When ScSb3Se3Te3 [Cm] (at 3 GPa) is calculated with PBE (remark: doubtful: the gap is so narrow that the bands may be inverted), the mean electron mass is 0.23 electron masses. When InSb3S6 [R3m, #160] is calculated with PBE+D3(BJ), the mean electron mass is 0.23 electron masses. When ZnPbSSe [P3m1, #156] is calculated with PBE, the mean electron mass is 0.38 electron masses. We ran AM05 on ordered Sn0.5Ge0.5Se0.25Te0.75 [Cm, #8] (+1.6% [001] uniaxial strain, lateral dimensions fixed) and found that its mean electron mass is 0.18 electron masses. When ordered Ge2.5Si0.5N4 [I-4, #82] (biaxially strained by -1% in the (001) plane) is calculated with r²SCAN, the mean electron mass is 0.27 electron masses. When AlIn2P2As [P3m1, #156] is calculated with LDA, the mean electron mass is 0.05 electron masses. We ran r²SCAN on BaHfS3 [P63/mmc] and found that its mean electron mass is 0.23 electron masses. We ran mBJ on ZnNaCO3F [P-6m2, #187] (external pressure of 6 GPa) and found that its mean electron mass is 0.57 electron masses. We ran PBEsol on anatase hafnia (biaxially strained by -0.5% in the (001) plane) and found that its mean electron mass is 0.59 electron masses. When ordered In0.5Al0.5ScO3 [R3, #146] is calculated with LDA, the mean electron mass is 0.49 electron masses. We ran PBEsol on Ga4Al4As7Sb [Pm] (-2% uniaxial strain along [001]) and found that its mean electron mass is 0.06 electron masses. When LuYAl2O6 [Pm, #6] is calculated with r²SCAN, the mean electron mass is 0.40 electron masses. We ran PBEsol on Zn2InAl3O8 [R-3m] (at 8 GPa) and found that its mean electron mass is 0.31 electron masses. We ran r²SCAN on MnS (manganese(II) sulfide) [Cmc21, #36] (+1.5% uniaxial strain parallel to [100]) (remark: doubtful) and found that its mean electron mass is 1.21 electron masses. We ran mBJ on SnHfSi2O8 [Immm, #71] and found that its mean electron mass is 0.40 electron masses. When MnCl2 (manganese chloride) [C2/m, #12] (shear strain of +3% between the [010] and [100] directions) is calculated with LDA (remark: doubtful), the mean electron mass is 1.84 electron masses. When LuScSi2O7 [C2] (-1.5% biaxial strain in the (001) plane) is calculated with vdW-DF-cx, the mean electron mass is 2.06 electron masses. We ran vdW-DF-cx on AgNaH2O2 [Pma2, #28] and found that its mean electron mass is 0.64 electron masses. We ran rev-vdW-DF2 on a two-dimensional (2D) nanosheet of GaTe (gallium telluride) (+0.75% in-plane biaxial strain) and found that its mean electron mass is 0.29 electron masses. When ordered SrZr0.25Ti0.75O3 [Pmmm, #47] is calculated with r²SCAN, the mean electron mass is 0.67 electron masses. When ScInCu2O4 [P-31m, #162] (+3% uniaxial strain parallel to [0001]) is calculated with PBE, the mean electron mass is 0.59 electron masses. We ran r²SCAN+D3(BJ) on ordered YSc0.5In0.5N2 [I-4m2, #119] (biaxially strained by +4.5% in the (001) plane) and found that its mean electron mass is 0.40 electron masses. When rock-salt silver chloride [Fm-3m, #225] ((111)-plane biaxial strain: +2.4%, cell clamped out of plane) is calculated with GFN1-xTB (tight binding), the mean electron mass is 0.81 electron masses. In experiments on unstrained AgCl (Fm-3m), the electron mass is 0.43 m_e. We ran PBE on cubic perovskite GeTiO3 (remark: doubtful) and found that its mean electron mass is 0.28 electron masses.